(100)-oriented Cu₂O carrying 5.6 OH/nm² in bridge sites (simulating copper's native oxide) relative to an amorphous SiO₂ substrate carrying 4.1 OH/nm², initial uptake of (ethylcyclopentadienyl)(pyrrolyl)ruthenium with no inhibitor, precursor pressure at the surface 10 Pa by transition-state theory on HSE06-D3(BJ)//r2SCAN+rVV10 (no better than guessing on published processes) (remark: r2SCAN+rVV10 missed its lab check on sticking probabilities; first steps on ideal surfaces, not a film's selectivity; one patch of a glass that a learned potential made; the slab has a lower form; this approach missed its lab check on selectivity; uptake on SiO2 is rough; uptake on oxidised Cu may be too high) -> log10(rate on oxidised Cu / rate on SiO₂) at 350 °C -4.2